Relaxed structures from a DFT study of N on O's site near the interface of amorphous Al2O3 on amorphous InGa3Zn2O8

They can include metastable forms and reference structures, such as a clean host or a free molecule. Learned potentials proposed many of the starting structures, and made any amorphous part.

A periodic cell (Al52Ga30In10NO157Zn20, charge +3), relaxed in r2SCAN:
270
Lattice="11 0 0 0 11 0 0 0 25.3497" pbc="T T T"
Ga 8.484 3.836 0.116
O 0.333 9.995 0.195
O 7.86 9.359 0.265
In 2.582 3.966 0.371
Zn 7.533 0.399 0.748
Zn 3.672 0.852 0.722
Ga 9.63 9.166 0.842
O 6.317 6.902 0.976
Ga 5.616 5.076 1.101
O 9.039 5.41 1.062
O 3.799 5.557 1.085
Ga 3.235 7.308 1.057
In 10.993 6.236 1.169
O 5.851 3.203 1.294
O 1.475 7.845 1.267
O 9.177 2.739 1.438
Zn 0.136 2.977 1.563
O 0.454 1.059 1.664
O 3.025 2.432 1.749
Zn 1.442 9.976 1.803
O 3.221 10.497 2.02
O 9.074 10.572 2.09
O 0.839 4.612 2.324
O 9.888 7.859 2.264
O 6.519 0.634 2.386
O 4.216 8.03 2.497
Zn 8.422 6.467 2.625
Ga 5.824 7.229 2.777
Ga 6.072 2.353 2.886
Ga 10.329 0.519 3.045
Zn 9.03 3.579 3.093
O 5.828 5.424 3.142
O 7.35 7.96 3.401
Ga 3.947 9.672 3.431
In 7.384 10.008 3.375
Ga 2.95 2.142 3.532
O 0.457 9.985 3.572
Ga 10.763 8.227 3.838
O 9.032 5.238 4.029
O 9.957 1.948 4.144
O 4.72 2.459 4.137
O 7.398 2.888 4.1
Ga 1.268 4.965 4.079
O 0.973 6.877 4.058
O 5.499 9.953 4.387
O 3.15 0.525 4.565
O 1.733 3.046 4.557
Zn 4.929 5.448 4.909
O 8.624 10.811 4.879
O 2.993 5.365 5.006
O 3.2 8.856 5.035
Zn 1.765 10.25 5.02
Ga 8.06 1.54 5.215
Zn 2.374 7.178 5.446
Ga 4.707 1.139 5.529
O 9.998 8.219 5.501
In 7.94 4.58 5.622
Zn 10.796 2.818 5.66
O 0.346 4.751 5.775
O 5.478 7.105 5.831
Ga 5.093 8.884 5.904
O 6.45 1.009 6.176
Zn 10.482 6.436 6.228
O 8.785 2.742 6.482
In 2.322 3.992 6.546
O 6.003 4.394 6.502
In 8.902 9.612 6.555
O 0.754 10.551 6.6
O 3.649 2.191 6.807
O 6.901 9.083 6.912
O 8.705 5.992 7.018
O 1.208 7.321 7.096
O 4.552 10.317 7.063
Zn 1.941 0.9 7.277
Zn 6.915 7.02 7.265
O 0.856 2.524 7.369
Ga 0.687 9.008 7.608
N 6.111 5.053 7.791
Ga 6.365 10.712 7.767
O 3.027 5.292 7.986
O 8.354 0.142 8.105
O 9.965 9 8.333
In 7.866 2.323 8.369
Ga 4.299 1.91 8.512
O 7.065 4.325 8.584
Zn 2.44 7.044 8.705
O 4.203 7.956 8.687
O 6.011 1.393 8.763
Ga 3.762 9.75 8.803
O 3.086 0.581 8.898
Ga 4.541 4.943 8.908
Zn 8.777 5.296 8.896
O 1.861 9.287 8.957
Ga 0.12 2.685 9.069
O 7.586 7.383 9.254
O 9.438 3.368 9.379
O 5.671 9.995 9.578
O 10.953 0.881 9.653
O 4.121 3.273 9.696
Ga 9.248 8.012 9.746
Ga 9.343 10.957 9.747
O 1.282 3.893 9.853
O 9.918 6.348 10.113
In 5.76 7.91 10.114
Zn 1.632 10.948 10.152
O 4.871 5.932 10.411
O 8.091 1.165 10.521
Zn 6.215 0.535 10.658
O 2.001 6.813 10.762
Ga 2.671 3.186 10.86
O 9.497 9.476 10.928
O 2.992 9.784 11.149
In 0.368 5.34 11.176
O 2.171 1.526 11.409
In 9.071 2.574 11.71
Ga 3.573 6.11 11.665
Ga 2.121 8.405 11.929
O 5.144 1.131 12.11
O 10.849 3.492 12.104
Zn 7.788 6.314 12.137
O 6.239 7.534 12.077
O 3.073 4.413 12.182
O 8.148 4.487 12.165
Zn 3.533 0.174 12.415
O 10.159 0.892 12.774
Ga 0.926 1.357 12.812
Ga 9.826 9.221 12.839
O 3.447 7.464 12.911
O 0.556 8.352 12.941
O 8.569 7.876 13.1
O 0.47 5.653 13.246
Ga 6.133 1.805 13.479
O 1.894 10.881 13.451
O 7.985 2.085 13.622
Ga 6.805 8.478 13.574
O 5.967 3.645 13.652
Zn 4.112 4.051 13.751
O 6.633 10.262 13.814
Al 0.127 4.025 13.886
Al 7.798 4.034 13.862
O 1.303 2.662 13.983
Al 0.648 7.061 14.241
O 9.721 10.018 14.497
Ga 9.407 0.908 14.633
O 9.486 3.959 14.605
O 7.491 5.629 14.715
Al 3.757 7.488 14.769
O 4.226 5.697 14.924
O 5.8 7.645 14.993
O 3.416 9.283 15.041
Al 2.034 10.428 15.136
O 5.51 1.397 15.205
O 2.094 6.788 15.156
O 10.359 7.267 15.378
Al 6.489 10.916 15.426
O 3.288 3.421 15.49
Al 5.883 5.81 15.587
O 0.837 4.284 15.725
Al 8.778 6.496 15.713
Al 1.496 2.479 15.778
Al 2.523 5.129 15.79
O 10.547 1.886 15.884
O 8.095 0.382 15.986
O 2.334 0.925 16.004
Al 9.993 8.976 15.996
O 0.733 9.61 16.041
O 8.291 8.224 16.074
Al 4.789 2.737 16.208
Al 9.813 3.54 16.392
O 5.846 4.156 16.463
O 5.77 9.781 16.524
Al 6.645 8.216 16.739
Al 4.106 9.324 16.693
O 9.03 5.177 16.904
O 4.102 7.601 16.931
O 8.129 2.87 16.98
O 6.742 6.385 17.144
Al 7.365 4.432 17.366
Al 8.059 1.224 17.544
O 2.63 5.298 17.534
O 2.979 10.168 17.625
O 4.361 1.966 17.69
O 1.623 2.57 17.72
Al 1.224 9.596 17.773
Al 2.758 0.999 17.898
Al 2.97 6.949 18.123
O 10.292 9.113 18.111
O 10.399 3.464 18.195
O 1.501 7.924 18.236
O 6.61 0.615 18.345
Al 1.353 4.311 18.381
O 9.468 0.822 18.527
Al 0.032 1.802 18.541
O 6.971 8.538 18.46
O 1.025 0.209 18.559
O 0.264 5.676 18.714
Al 7.373 6.838 18.929
Al 9.574 5.03 18.992
Al 10.873 7.412 18.985
O 7.609 4.769 19.087
O 9.12 6.839 19.063
Al 5.196 1.552 19.223
Al 6.494 10.056 19.381
Al 9.576 10.242 19.369
O 3.47 0.902 19.683
O 3.635 6.767 19.725
O 4.864 9.323 19.682
O 2.159 4.178 20.024
O 6.025 2.903 20.149
O 6.115 6.445 20.116
O 0.642 1.905 20.234
O 8.071 10.059 20.25
Al 1.176 0.148 20.461
Al 6.26 4.699 20.533
O 5.78 0.438 20.631
O 2.268 9.706 20.61
O 0.272 7.498 20.71
Al 5.048 7.815 20.665
Al 3.945 10.46 20.712
O 9.836 4.706 20.753
Al 3.12 5.487 20.799
O 10.604 10.347 20.76
Al 1.549 2.992 21.222
Al 6.621 1.775 21.478
O 4.543 4.667 21.488
Al 0.22 5.784 21.527
Al 1.863 8.125 21.537
O 6.363 8.544 21.706
O 8.329 2.219 21.906
O 1.967 6.255 21.855
O 3.747 8.103 21.933
Al 7.741 9.519 21.915
O 7.298 4.819 22.038
Al 8.888 3.973 22.058
O 2.911 2.406 22.236
O 1.199 0.404 22.27
O 0.699 4.018 22.312
Al 10.79 10.189 22.563
O 4.089 10.856 22.561
Al 4.292 3.391 22.699
O 9.269 9.042 22.701
O 7.222 0.021 22.901
O 5.758 2.424 22.875
O 10.272 6.015 22.996
O 0.97 8.842 23.027
Al 2.671 0.809 23.056
Al 8.543 1.273 23.434
Al 6.749 5.697 23.492
Al 9.49 7.458 23.514
Al 4.336 7.901 23.554
Al 5.53 10.729 23.64
O 10.097 0.505 23.816
O 9.39 3.737 23.801
O 5.247 6.46 23.765
Al 0.126 4.252 23.93
O 7.825 7.042 23.962
O 5.501 9.077 24.312
O 4.189 3.471 24.465
O 2.248 0.654 24.727
O 2.975 8.046 24.693
O 7.657 1.91 24.835
Al 5.868 2.61 24.786
O 6.771 4.447 24.81
Al 1.161 8.471 24.772
O 5.297 0.849 25.005
O 0.644 2.768 24.967
O 1.107 5.3 24.985
O 10.397 7.786 25.004
Al 6.794 8.056 25.026
Al 0.498 0.891 25.118

A periodic cell (Al52Ga30In10NO157Zn20, charge +2, net moment 1 μB), relaxed in r2SCAN:
270
Lattice="11 0 0 0 11 0 0 0 25.3497" pbc="T T T"
Ga 8.412 3.791 0.153
O 7.855 9.344 0.252
O 0.337 9.849 0.281
In 2.562 3.842 0.385
Zn 7.521 0.307 0.684
Zn 3.651 0.631 0.707
O 5.595 7.136 0.707
Ga 5.669 5.214 0.944
Ga 9.61 9.062 0.887
O 8.975 5.347 1.132
Ga 3.515 7.285 1.053
O 5.847 3.186 1.201
In 10.998 6.145 1.228
O 1.571 7.654 1.233
O 3.753 5.332 1.358
O 9.1 2.686 1.494
Zn 0.041 2.834 1.633
O 0.471 0.951 1.706
O 3.051 2.286 1.716
O 3.368 10.051 1.779
Zn 1.514 9.619 1.882
O 9.024 10.497 2.13
O 6.327 0.4 2.239
O 9.875 7.756 2.287
O 0.793 4.448 2.36
Ga 6.082 2.15 2.661
Zn 8.316 6.378 2.664
O 6.036 5.455 2.836
O 3.997 7.727 2.861
Ga 10.38 0.327 3.045
Zn 8.833 3.636 3.075
O 7.28 7.931 3.129
Zn 4.317 4.614 3.278
In 7.314 9.956 3.424
Ga 2.849 2 3.498
Ga 5.676 7.195 3.487
Ga 3.912 9.861 3.508
O 0.428 9.785 3.575
O 7.359 2.58 3.935
O 4.662 2.674 3.87
O 0.915 6.72 3.925
Ga 10.661 8.07 3.936
Ga 1.179 4.841 4.119
O 9.008 5.187 4.108
O 2.917 0.346 4.178
O 10.062 1.738 4.195
Zn 2.724 7.183 4.318
O 5.476 9.747 4.445
O 1.749 2.955 4.608
O 3.123 5.245 4.706
O 8.535 10.638 4.991
Ga 8.344 1.488 5.107
O 3.009 8.905 5.08
Zn 1.621 10.324 5.119
O 5.34 7.234 5.339
Ga 5.534 2.696 5.56
O 9.982 8.008 5.611
Zn 10.876 2.74 5.726
O 6.076 4.44 5.687
O 0.499 4.694 5.878
In 8.103 4.742 5.902
Ga 4.676 8.848 6.043
O 6.658 1.317 6.104
Zn 4.702 5.699 6.17
O 8.95 2.761 6.396
In 2.395 3.893 6.582
Zn 10.703 6.366 6.597
O 0.514 10.349 6.639
In 9.011 9.509 6.713
O 4.091 2.615 6.756
O 4.47 10.502 6.974
O 6.962 9.233 7.297
Ga 6.238 10.924 7.255
O 9.032 5.791 7.356
O 1.334 7.113 7.388
O 0.964 2.481 7.461
O 3.642 5.267 7.728
Ga 0.8 8.8 7.692
Zn 1.467 0.601 7.766
O 4.269 8.11 7.87
O 8.91 0.177 8.119
O 6.729 3.641 8.14
In 8.149 2.103 8.346
Ga 4.476 2.001 8.449
O 10.08 8.739 8.404
O 6.116 1.159 8.693
Ga 3.807 9.944 8.69
Zn 2.759 6.957 8.754
O 1.977 9.62 8.814
O 3.135 0.834 8.879
N 6.774 4.753 8.9
In 6.05 8.08 9.045
Ga 4.886 4.984 9.123
Ga 0.282 2.827 9.195
Zn 8.712 5.276 9.183
O 9.528 3.339 9.437
O 0.193 0.977 9.718
O 4.361 3.323 9.741
O 1.538 4.028 9.822
O 5.312 9.845 9.815
Ga 9.572 0.004 9.869
O 7.715 7.394 9.929
Ga 9.464 7.977 9.934
O 4.611 6.55 10.039
Zn 1.859 0.13 10.355
O 9.928 6.273 10.393
O 8.181 1.107 10.535
Zn 6.257 0.381 10.591
O 1.88 7.046 10.588
Ga 2.925 3.359 10.912
O 9.788 9.521 10.986
In 0.633 5.464 11.213
O 2.897 9.844 11.28
O 2.364 1.743 11.528
In 9.123 2.644 11.703
Zn 7.852 6.346 11.757
Ga 4.392 6.435 11.892
Ga 2.108 8.349 11.903
O 10.935 3.601 12.045
O 3.498 4.723 12.046
O 5.248 1.093 12.077
O 8.118 4.479 12.111
O 6.069 6.973 12.379
Zn 3.657 0.133 12.523
O 10.243 1.048 12.785
Ga 1.025 1.479 12.831
O 8.476 7.896 12.922
Ga 9.836 9.156 12.875
O 3.42 7.55 12.999
O 0.578 8.363 13.016
O 0.647 5.682 13.307
Ga 6.149 1.891 13.432
O 1.95 0.015 13.505
O 7.999 2.129 13.606
Ga 6.732 8.29 13.558
O 5.96 3.707 13.674
Zn 4.08 4.136 13.776
Al 7.797 4.123 13.826
O 6.551 10.086 13.774
Al 0.142 4.089 13.854
O 1.354 2.791 14.006
Al 0.694 7.098 14.302
O 9.704 10.054 14.464
Ga 9.413 0.962 14.588
O 9.508 4.034 14.568
O 7.489 5.649 14.771
Al 3.732 7.546 14.86
O 4.196 5.74 14.985
O 5.504 1.389 15.135
O 5.767 7.646 15.086
O 3.406 9.344 15.108
Al 2.029 10.486 15.162
O 2.086 6.853 15.295
O 10.326 7.308 15.348
Al 6.471 10.873 15.328
O 3.297 3.456 15.506
Al 5.872 5.819 15.617
Al 8.764 6.523 15.742
O 10.553 1.928 15.848
Al 1.495 2.53 15.8
O 0.827 4.318 15.816
Al 2.527 5.163 15.845
O 8.064 0.401 15.915
O 2.325 0.978 16.039
Al 9.968 9.023 15.98
O 0.707 9.669 16.046
O 8.274 8.254 16.077
Al 4.803 2.731 16.179
Al 9.837 3.583 16.367
O 5.84 4.16 16.474
O 5.77 9.827 16.533
Al 6.62 8.241 16.747
Al 4.107 9.388 16.757
O 8.143 2.891 16.946
O 9.036 5.2 16.919
O 4.094 7.664 16.998
O 6.742 6.399 17.166
Al 7.366 4.441 17.358
Al 8.042 1.234 17.485
O 2.647 5.316 17.589
O 4.381 1.977 17.674
O 2.953 10.225 17.661
O 1.621 2.595 17.756
Al 1.203 9.643 17.778
Al 2.759 1.054 17.917
Al 2.936 6.986 18.145
O 10.265 9.139 18.1
O 10.4 3.487 18.181
O 1.482 7.977 18.241
O 6.617 0.635 18.335
Al 1.295 4.351 18.357
O 9.447 0.841 18.49
Al 0.009 1.829 18.547
O 6.942 8.559 18.47
O 0.983 0.237 18.585
O 0.223 5.741 18.598
Al 9.56 5.068 18.946
Al 7.347 6.857 18.931
Al 10.846 7.449 18.963
O 7.603 4.795 19.078
O 9.093 6.878 19.08
Al 5.221 1.575 19.215
Al 6.479 10.085 19.386
Al 9.553 10.27 19.351
O 3.483 0.957 19.68
O 4.83 9.363 19.659
O 3.563 6.809 19.765
O 6.063 2.922 20.127
O 2.019 4.243 20.057
O 6.066 6.454 20.095
O 8.061 10.086 20.237
O 0.579 1.913 20.258
Al 1.096 0.162 20.48
Al 6.255 4.71 20.511
O 5.81 0.473 20.629
Al 5.013 7.841 20.641
O 2.212 9.748 20.597
O 9.895 4.694 20.668
O 0.282 7.503 20.686
Al 3.888 10.488 20.675
Al 3.058 5.503 20.814
O 10.548 10.332 20.777
Al 1.449 3.031 21.237
O 4.484 4.61 21.39
Al 6.673 1.826 21.466
Al 0.155 5.821 21.53
Al 1.842 8.144 21.525
O 6.353 8.574 21.645
O 1.911 6.251 21.918
O 3.698 8.179 21.896
Al 7.725 9.55 21.897
O 8.358 2.314 21.953
O 7.305 4.862 22.016
Al 8.982 4.173 22.117
O 1.124 0.399 22.29
O 2.811 2.44 22.267
O 0.566 3.997 22.376
O 4.037 10.916 22.489
Al 10.75 10.151 22.589
Al 4.25 3.396 22.655
O 9.219 9.032 22.726
O 5.731 2.446 22.847
O 9.902 6.002 22.784
O 7.227 0.064 22.877
Al 2.609 0.807 23.045
O 0.949 8.81 23.05
Al 8.563 1.325 23.442
Al 6.694 5.752 23.423
O 5.114 6.358 23.453
Al 9.356 7.446 23.544
Al 4.308 7.872 23.489
Al 5.493 10.774 23.527
O 10.065 0.447 23.892
O 9.389 3.701 23.896
Al 0.146 3.959 24.041
O 7.686 7.091 24.06
O 5.453 9.121 24.172
O 4.156 3.497 24.428
O 2.232 0.517 24.712
O 2.998 7.924 24.677
O 7.612 1.913 24.842
Al 5.797 2.58 24.752
O 6.75 4.551 24.8
Al 1.179 8.335 24.782
O 5.233 0.838 24.928
O 0.662 2.578 25.041
O 1.026 5.14 25.011
O 10.378 7.663 24.993
Al 6.655 8.167 25.059
Al 0.508 0.711 25.195

A periodic cell (Al52Ga30In10NO157Zn20, charge +3), relaxed in r2SCAN:
270
Lattice="11 0 0 0 11 0 0 0 25.3497" pbc="T T T"
Ga 8.441 3.902 0.165
O 0.309 9.992 0.197
In 2.519 3.925 0.328
O 7.83 9.325 0.293
Zn 7.4 0.316 0.642
Zn 3.68 0.805 0.679
Ga 9.613 9.158 0.895
Ga 5.567 5.038 1.045
O 6.135 6.964 0.956
Ga 3.213 7.271 1.025
O 3.739 5.504 1.072
O 5.793 3.13 1.232
O 8.984 5.472 1.162
In 10.969 6.244 1.243
O 1.455 7.833 1.256
O 9.086 2.802 1.494
Zn 0.025 2.978 1.524
O 0.414 1.079 1.621
O 3.023 2.388 1.692
Zn 1.456 10.019 1.776
O 3.298 10.328 1.844
O 9.012 10.604 2.057
O 6.359 0.479 2.277
O 0.804 4.541 2.3
O 9.881 7.896 2.396
O 4.077 7.852 2.648
Ga 6.093 2.224 2.773
Zn 8.446 6.471 2.805
Ga 5.77 7.146 2.801
Ga 10.283 0.538 2.989
O 5.876 5.319 2.995
Zn 8.914 3.608 3.187
In 7.377 9.98 3.329
Ga 3.873 9.765 3.45
Ga 2.944 2.159 3.464
O 7.252 7.918 3.496
O 0.414 10.053 3.498
O 1.068 6.783 3.89
Ga 10.962 8.239 3.881
O 7.365 2.703 3.997
Ga 1.256 4.88 4.037
O 4.732 2.537 4.085
O 9.938 1.9 4.165
O 8.939 5.21 4.203
Zn 3.011 7.121 4.274
O 3.239 0.529 4.392
O 5.481 9.98 4.372
O 1.683 2.91 4.538
Zn 4.974 4.543 4.532
O 3.092 5.157 4.725
O 2.783 8.975 4.736
O 8.587 10.708 4.9
Zn 1.652 10.492 4.966
Ga 8.127 1.515 5.187
Ga 4.747 1.06 5.473
O 4.784 7.261 5.53
Zn 10.815 2.765 5.699
O 0.455 4.725 5.749
O 10.427 8.302 5.67
Ga 5.391 8.91 5.901
In 8.135 4.763 6.039
O 6.488 1.029 6.153
O 6.034 4.6 6.255
In 2.379 3.915 6.435
Zn 10.873 6.44 6.45
O 8.879 2.708 6.463
In 8.946 9.473 6.558
O 0.798 10.724 6.625
O 3.686 2.138 6.715
Zn 3.471 6.963 6.856
O 6.945 9.066 6.952
O 4.624 10.345 6.955
O 9.191 6.007 7.275
O 1.48 7.359 7.291
Zn 2.022 0.954 7.417
O 0.929 2.586 7.428
Ga 0.776 9.075 7.448
N 5.856 4.083 7.606
Ga 6.484 10.764 7.707
O 3.158 5.287 7.782
O 8.475 0.095 8.074
O 7.149 4.148 8.198
Ga 4.537 2.053 8.371
In 8.069 2.248 8.404
O 10.093 9.037 8.367
O 4.188 7.987 8.527
Ga 3.873 9.848 8.683
O 6.157 1.344 8.777
Ga 4.614 4.918 8.808
O 3.307 0.681 8.913
O 1.952 9.457 8.86
Zn 9.034 5.355 9.056
Zn 2.266 7.416 9.124
Ga 0.26 2.779 9.155
O 9.541 3.431 9.44
O 5.759 9.935 9.517
O 0.084 0.95 9.684
O 4.242 3.297 9.669
Ga 9.514 10.931 9.717
In 5.954 7.862 9.837
Ga 9.572 7.989 9.827
O 1.479 3.942 9.906
O 7.918 7.12 9.884
O 10.469 6.425 10.019
Zn 1.796 0.039 10.169
O 4.994 6 10.189
O 8.233 1.14 10.49
Zn 6.315 0.511 10.636
Ga 2.893 3.25 10.906
O 2.262 6.924 10.943
O 9.707 9.497 10.955
O 3.005 9.806 11.2
In 0.696 5.381 11.29
O 2.297 1.614 11.471
In 9.133 2.623 11.707
Ga 4.06 6.35 11.774
Zn 7.757 6.356 11.824
O 5.921 7.401 12.021
O 5.224 1.159 12.057
O 10.907 3.567 12.109
O 8.148 4.529 12.114
O 3.329 4.603 12.117
Ga 2.196 8.486 12.142
Zn 3.614 0.204 12.428
O 10.211 0.997 12.811
Ga 0.993 1.4 12.821
O 8.398 7.906 12.927
Ga 9.785 9.152 12.855
O 0.553 8.337 13.021
O 3.47 7.53 13.113
O 0.616 5.649 13.345
Ga 6.133 1.908 13.443
Ga 6.638 8.391 13.49
O 1.936 10.898 13.459
O 7.983 2.138 13.577
O 5.958 3.733 13.652
Zn 4.074 4.11 13.8
Al 7.809 4.114 13.82
O 6.527 10.179 13.752
Al 0.139 4.037 13.905
O 1.342 2.704 14.007
Al 0.678 7.069 14.328
O 9.682 10.021 14.463
Ga 9.408 0.937 14.604
O 9.49 3.995 14.593
O 7.484 5.647 14.743
Al 3.742 7.514 14.937
O 4.193 5.707 15.024
O 5.773 7.631 15.021
O 5.492 1.411 15.143
O 3.393 9.322 15.127
Al 2.018 10.451 15.156
O 2.072 6.823 15.318
Al 6.453 10.898 15.337
O 10.307 7.283 15.357
O 3.278 3.429 15.519
Al 5.879 5.79 15.608
Al 1.481 2.489 15.806
O 0.815 4.281 15.79
Al 8.741 6.51 15.752
O 8.053 0.4 15.917
O 10.539 1.901 15.874
Al 2.51 5.131 15.851
O 2.312 0.938 16.029
Al 9.957 8.998 15.979
O 0.693 9.64 16.046
O 8.271 8.246 16.087
Al 4.784 2.725 16.203
Al 9.815 3.559 16.391
O 5.843 4.139 16.48
O 5.761 9.812 16.51
Al 6.619 8.234 16.728
Al 4.099 9.384 16.766
O 9.021 5.181 16.922
O 8.134 2.868 16.969
O 4.093 7.647 16.972
O 6.736 6.392 17.148
Al 7.362 4.415 17.374
Al 8.032 1.213 17.5
O 2.622 5.298 17.59
O 4.35 1.949 17.68
O 1.602 2.573 17.748
O 2.939 10.194 17.68
Al 1.184 9.612 17.785
Al 2.731 1.02 17.923
Al 2.936 6.966 18.137
O 10.267 9.12 18.119
O 10.381 3.474 18.213
O 1.471 7.94 18.242
O 6.598 0.618 18.337
Al 1.309 4.319 18.395
O 9.435 0.82 18.503
O 6.931 8.549 18.455
O 0.979 0.221 18.58
Al 10.995 1.81 18.556
O 0.229 5.694 18.715
Al 7.341 6.852 18.923
Al 9.544 5.046 19.002
Al 10.84 7.427 18.99
O 7.59 4.771 19.092
O 9.086 6.856 19.069
Al 5.186 1.555 19.216
Al 6.471 10.066 19.381
Al 9.549 10.251 19.364
O 3.454 0.926 19.692
O 3.601 6.786 19.738
O 4.83 9.339 19.665
O 2.101 4.192 20.044
O 6.013 2.91 20.134
O 6.084 6.453 20.108
O 8.049 10.054 20.243
O 0.59 1.911 20.256
Al 1.123 0.154 20.475
Al 6.232 4.706 20.522
O 5.774 0.446 20.624
O 2.222 9.717 20.607
O 0.246 7.508 20.714
Al 5.013 7.825 20.652
Al 3.896 10.464 20.693
O 9.8 4.734 20.768
Al 3.084 5.494 20.798
O 10.557 10.35 20.773
Al 1.495 3.007 21.238
Al 6.611 1.791 21.46
O 4.511 4.659 21.459
Al 0.189 5.804 21.537
Al 1.832 8.133 21.542
O 6.329 8.56 21.688
O 8.315 2.232 21.917
O 1.941 6.264 21.866
O 3.714 8.129 21.923
Al 7.724 9.511 21.904
O 7.263 4.822 22.035
Al 8.857 3.988 22.073
O 2.867 2.416 22.231
O 1.161 0.398 22.28
O 0.643 4.033 22.328
O 4.051 10.864 22.529
Al 10.755 10.18 22.575
Al 4.263 3.391 22.677
O 9.235 9.033 22.717
O 7.207 0.011 22.888
O 5.738 2.435 22.852
Al 2.639 0.817 23.042
O 10.258 6.044 23.018
O 0.932 8.832 23.042
Al 8.513 1.266 23.434
Al 6.708 5.702 23.48
Al 4.302 7.885 23.537
Al 9.448 7.464 23.555
Al 5.502 10.701 23.574
O 5.185 6.425 23.709
O 10.066 0.502 23.814
O 9.329 3.804 23.838
Al 0.069 4.308 23.938
O 7.776 7.038 23.98
O 5.475 9.064 24.275
O 4.16 3.461 24.44
O 2.22 0.673 24.712
O 2.951 8.028 24.683
O 7.63 1.901 24.828
Al 5.841 2.581 24.756
O 6.736 4.479 24.831
Al 1.126 8.456 24.788
O 5.288 0.814 24.941
O 0.596 2.785 24.941
O 1.053 5.321 25.016
Al 6.746 8.059 25.039
Al 0.468 0.897 25.092
O 10.344 7.784 25.056
